Relaxed structures from a DFT study of the aqueous cleavage of the Si-O bond of Si(OH)3-OB(OH)3⁻ (a cluster model of borosilicate glass) by H2PO4⁻; 3 further explicit waters

They can include metastable forms and fragments. Learned potentials proposed many of the starting structures.

The reactants' complex (1 B, 14 H, 14 O, 1 P and 1 Si atoms, charge -2, singlet), relaxed in B3LYP-D4 in a continuum of water:
31
pbc="F F F"
O -2.826 -0.225 0.742
B -1.439 -0.717 0.833
O -1.245 -1.966 0.075
O -1.085 -0.955 2.229
O -0.587 0.362 0.219
Si 0.282 1.528 0.945
O 1.141 2.324 -0.19
O -0.641 2.585 1.775
O 1.404 0.895 1.99
O 1.321 0.318 -4.327
P 1.238 -0.092 -2.893
O -0.269 0.142 -2.397
O 1.464 -1.674 -2.836
O 2.177 0.582 -1.906
O 1.337 -2.673 -0.404
O -3.259 2.352 1.256
O 3.103 -0.681 0.342
H -3.441 -0.851 1.149
H -1.535 -1.854 -0.842
H -0.317 -1.539 2.294
H 1.572 1.743 -0.879
H -1.617 2.593 1.576
H 1.042 0.337 2.698
H -0.384 0.201 -1.401
H 1.419 -2.077 -1.91
H 0.418 -2.404 -0.144
H 1.944 -2.018 0.017
H -3.177 1.379 1.041
H -3.53 2.776 0.428
H 2.635 -0.156 1.024
H 2.855 -0.235 -0.505

The products' complex (1 B, 14 H, 14 O, 1 P and 1 Si atoms, charge -2, singlet), relaxed in B3LYP-D4 in a continuum of water:
31
pbc="F F F"
O 1.159 2.998 -0.421
B 1.837 1.854 0.262
O 3.146 2.229 0.804
O 2.028 0.798 -0.752
O 0.973 1.428 1.386
Si -1.693 0.973 -0.773
O -1.029 2.173 -1.648
O -3.238 0.829 -1.24
O -1.585 1.253 0.83
O -2.067 -2.609 -1.283
P -0.804 -1.977 -0.769
O 0.498 -2.526 -1.273
O -0.882 -2.032 0.824
O -0.818 -0.404 -1.117
O 2.832 -1.713 -0.107
O 1.349 -1.292 2.081
O -4.413 -1.507 -0.712
H 0.954 3.703 0.21
H 3.747 2.482 0.09
H 1.182 0.442 -1.064
H -0.198 2.567 -1.239
H -3.74 -0.003 -1.014
H -0.628 1.34 1.138
H 2.044 -2.11 -0.556
H -0.051 -1.755 1.312
H 2.719 -0.753 -0.325
H 2.023 -1.535 1.388
H 1.223 0.547 1.725
H 1.602 -1.758 2.893
H -4.601 -1.629 0.231
H -3.568 -2.011 -0.881

An intermediate (1 B, 14 H, 14 O, 1 P and 1 Si atoms, charge -2, singlet), relaxed in B3LYP-D4 in a continuum of water:
31
pbc="F F F"
O 2.756 1.901 0.935
B 1.809 1.288 0.041
O 1.376 2.158 -1.011
O 2.61 0.059 -0.665
O 0.712 0.689 0.779
Si 0.366 -0.81 1.428
O 2.053 -1.405 1.31
O 0.442 -1.038 3.095
O -0.055 -2.01 0.329
O -1.395 -0.343 1.648
P -2.343 0.763 1.082
O -1.451 2.109 1.122
O -2.675 0.463 -0.381
O -3.537 0.966 1.968
O -0.872 0.97 -2.254
O -2.616 -2.177 -0.775
O 0.836 -1.177 -2.209
H 3.408 2.425 0.45
H 0.594 1.798 -1.476
H 2.039 -0.351 -1.383
H 2.587 -1.145 2.073
H -0.38 -0.776 3.532
H -1.002 -2.056 0.067
H -0.51 1.817 0.955
H 2.604 -0.647 0.077
H -1.333 1.321 -3.03
H -1.575 0.804 -1.56
H -2.432 -2.343 -1.711
H -2.712 -1.188 -0.699
H 0.187 -0.445 -2.345
H 0.511 -1.62 -1.392

An intermediate (1 B, 14 H, 14 O, 1 P and 1 Si atoms, charge -2, singlet), relaxed in B3LYP-D4 in a continuum of water:
31
pbc="F F F"
O 2.552 1.638 0.915
B 1.419 2.47 1.339
O 1.505 3.87 0.965
O 1.227 2.371 2.793
O 0.249 1.813 0.614
Si -0.402 -0.118 0.962
O 1.107 -0.58 0.444
O -1.555 0.342 -0.15
O -0.552 0.298 2.553
O -2.711 -3.575 1.292
P -1.81 -2.801 0.382
O -0.705 -3.831 -0.163
O -0.988 -1.727 1.199
O -2.466 -2.091 -0.795
O -0.677 1.204 -2.597
O -0.975 -1.575 -3.057
O 1.145 -2.488 -1.541
H 3.271 1.667 1.561
H 1.705 3.964 0.024
H 0.827 3.179 3.144
H 1.785 0.138 0.497
H -2.078 -0.439 -0.467
H -0.021 1.091 2.801
H 0.021 -3.39 -0.697
H -0.5 2.42 0.541
H 0.263 1.43 -2.531
H -0.952 1.003 -1.669
H -1.554 -1.783 -2.283
H -0.861 -0.6 -3.015
H 0.493 -2.129 -2.192
H 1.239 -1.77 -0.871
